Computed values

r²SCAN+U predicts that CrLi2O3 (space group Cmc2_1) has a ρ_calc of 2.98 g/cm³ and a decomposition energy (negative if stable) of 78 meV/atom. r2SCAN gives MgN2Ta (space group P6_3/mmc) a volume of 10.4 Å3/atom. r²SCAN+rVV10 gives CsNb2ReSe6 (space group P-6) a calculated Eg of 1.15 eV. r²SCAN+rVV10 gives Bi4Br2Ru (space group C2/m) an electron DOS mass of 0.92 m_0, an electron effective mass in the lightest direction of 0.31 m_0, an effective electron mass mn* in the direction of largest mass of 2.18 m_0, a CB to CB+1 separation ΔE at the CBM k-point of 0.69 eV, a m*_DOS,h of 7.00 m_0 and a smallest principal effective mass of holes of 1.09 m_0. r²SCAN with independent particles and HSE06's gap, where absorption reaches 1 per μm predicts that RbSbS2 (space group C2/c) (gap: HSE06, wavelength: 589, thickness: 500) (remark: by direct transitions alone, 0.18 eV above the indirect gap) has a threshold energy hν for an absorption coefficient of 1 per micron of 2.68 eV. r²SCAN with spin-orbit coupling gives AlAsIn2Te3 (space group Pm) a r2SCAN-calculated Rashba SOC parameter α of the VB edge of 0.77 eV Å and a valley splitting Δv of the valence band edge at the r²SCAN level of 0.000 meV. r2SCAN gives half-Heusler HfRhSb a magnetic moment per atom of 0.00 Bohr magnetons per atom. r²SCAN, from the Fermi surface gives Ac2BiPo (space group P4/mmm) a mean free-carrier plasma frequency ωpl of 3.71 eV.